* gaseous Ta(SiMe3)Cl4⁻, doublet, anion of: tetrachloro(trimethylsilyl)tantalum: ωB97X-D3(BJ) largest angle subtended at Ta by Cl and Si 106 °